Computed values

F-terminated amorphous HfO₂ (6.7 F nm⁻²), surface F atom (bonded to Hf; accepting an H bond from O; 1.5 Å below the adsorbate-free surface's top heavy atom) beside intact adsorbed acetic acid, coverage 0.84 per nm² by r²SCAN+rVV10 (remark: one small patch, and a learned potential made the glass; the surface is metastable, as it has a lower form; at best metastable, as a reacted form is lower; a bond of the surface opens) => interatomic distance between bonded F and Hf atoms 1.99 angstrom, length of the hydrogen bond accepted from oxygen, measured between H and the acceptor 1.56 angstrom